Simulation summary

Crystal; Symmetry; Method; Result
monoclinic BaAs2; Pc; r²SCAN+rVV10 and r²SCAN; elastic stiffness constant C46 2.8 GPa
rhombohedral tungsten ditelluride (WTe2); R3m; r²SCAN+rVV10 and r²SCAN; "elastic stiffness constant C11 139 GPa; elastic stiffness constant C12 27.3 GPa; elastic stiffness constant C13 13.2 GPa; elastic stiffness constant C33 38.4 GPa; elastic stiffness constant C44 14.5 GPa; elastic stiffness constant C14 3.3 GPa"
trigonal zinc sulphide (ZnS); P3m1; r²SCAN; "elastic stiffness constant C11 130 GPa; elastic stiffness constant C12 59.6 GPa; elastic stiffness constant C13 45.4 GPa; elastic stiffness constant C33 147 GPa; elastic stiffness constant C44 30.7 GPa; elastic stiffness constant C14 4.4 GPa"
orthorhombic Al4BaO7; Pmn21; r²SCAN; "elastic stiffness constant C44 38.0 GPa; elastic stiffness constant C55 42.8 GPa; elastic stiffness constant C66 30.4 GPa"
monoclinic tin(II) phenylphosphonate (C6H5O3PSn); Cc; r²SCAN+rVV10 and r²SCAN; "elastic stiffness constant C44 11.9 GPa; elastic stiffness constant C55 17.1 GPa; elastic stiffness constant C66 11.0 GPa; elastic stiffness constant C15 5.4 GPa; elastic stiffness constant C25 1.9 GPa; elastic stiffness constant C35 4.2 GPa"
HfZrON2; I4mm; r²SCAN; "elastic stiffness constant C11 201 GPa; elastic stiffness constant C12 140 GPa; elastic stiffness constant C13 129 GPa; elastic stiffness constant C33 277 GPa; elastic stiffness constant C44 20.1 GPa; elastic stiffness constant C66 133 GPa"
monoclinic ordered ZnSiAs0.5P1.5; C2; r²SCAN; "elastic stiffness constant C11 165 GPa; elastic stiffness constant C12 63.6 GPa; elastic stiffness constant C13 41.2 GPa; elastic stiffness constant C22 142 GPa; elastic stiffness constant C23 61.1 GPa; elastic stiffness constant C33 165 GPa"
orthorhombic PdSeS; P212121; r²SCAN+rVV10 and r²SCAN; "elastic stiffness constant C11 168 GPa; elastic stiffness constant C12 28.8 GPa; elastic stiffness constant C13 31.0 GPa; elastic stiffness constant C22 210 GPa; elastic stiffness constant C23 23.6 GPa; elastic stiffness constant C33 34.5 GPa"
Sr3Sc4O9; R3; r²SCAN; elastic stiffness constant C15 -0.2 GPa
monoclinic Ba3B6O13H2; Pc; r²SCAN; elastic stiffness constant C46 14.5 GPa
CsTlBr4; P212121; r²SCAN+rVV10 and r²SCAN; "elastic stiffness constant C44 5.2 GPa; elastic stiffness constant C55 4.7 GPa; elastic stiffness constant C66 4.3 GPa"
CaY2SnO6; R3; r²SCAN; elastic stiffness constant C15 8.8 GPa
monoclinic tellurium dioxide (TeO2); C2; r²SCAN; "elastic stiffness constant C44 11.3 GPa; elastic stiffness constant C55 33.8 GPa; elastic stiffness constant C66 10.6 GPa; elastic stiffness constant C15 8.3 GPa; elastic stiffness constant C25 2.6 GPa; elastic stiffness constant C35 16.9 GPa"
Ag2GeS3; Cc; r²SCAN; elastic stiffness constant C46 -4.2 GPa
IrSbS; Pca21; r²SCAN; "elastic stiffness constant C11 317 GPa; elastic stiffness constant C12 70.5 GPa; elastic stiffness constant C13 70.0 GPa; elastic stiffness constant C22 329 GPa; elastic stiffness constant C23 70.4 GPa; elastic stiffness constant C33 313 GPa"
NaAlO2; Pna21; r²SCAN; "elastic stiffness constant C44 64.8 GPa; elastic stiffness constant C55 33.7 GPa; elastic stiffness constant C66 64.6 GPa"